Calculated properties

HSE06 gives Li on Mg's site next to Na on Mg's site in MgO (Fm-3m) (charge 0, spin 1, about C2v symmetry, nucleus: Li with 4 O at 1.96 to 2.11 Å, part of the defect, 2.4 Å from the atom with the most spin) (remark: HSE06, which gave the structure, may spread the hole too far) a principal ⁷Li hyperfine value (smallest in size) of -2.90 MHz, a principal ⁷Li hyperfine value (middle in size) of -3.81 MHz and a principal ⁷Li hyperfine value (largest in size) of -5.50 MHz.